DFT results

reaction Ru(CH3C(O)CHC(CH2)O)(acac)2* → Ru(acac)2* + CH3C(O)CHC(CH2)O* on Ru(0001), acac: acetylacetonate
functional: optB88-vdW//rev-vdW-DF2
remark: the same calculation in rev-vdW-DF2 missed its lab check; close to its periodic image, so may depend on the cell's size; the barrier may be too low, as DFT didn't follow the whole path
transition-state energy relative to the adsorbed reactant: 0.57 eV

low-density non-crystalline InGaZnO₄ (mass density 5.24 g/cm³), O atom (bonded to 2 In and 1 Zn; 3.27 Å from the defect) at an O vacancy holding one H (charge -1; as H on metal; the missing O was bonded to 2 Ga and 1 Zn; nearest metals Ga at 1.8 Å, Ga at 1.9 Å, Zn at 2.4 Å, Zn at 3.1 Å and Zn at 3.3 Å)
functional: HSE06 on r2SCAN geometries
remark: such values missed their lab check; a learned potential made the glass; metals trap two of the electrons, and in HSE06 such forms are almost never as stable as charge +1
oxygen-17 quadrupolar coupling C_Q: 4.26 MHz

amorphous SiO₂ with 4.1 F/nm², ligand transfer F* + SiCl4 → Cl* + SiFCl3, which hands Cl to a top Si atom (originally bonded to 3 O and 1 F), surface area of 1.45 nm² per cell
functional: RPBE//r2SCAN+rVV10
remark: not checked against measurements; one patch of a glass that a learned potential made
E_ads of the reactant prior to reaction (more negative = stronger binding): 0.40 eV
overall reaction energy, separated reactants to separated products: 0.06 eV
energy of reaction from the isolated reactants to the adsorbed products, without desorption: 1.71 eV
desorption energy (E_des) of the gas-phase product: -1.65 eV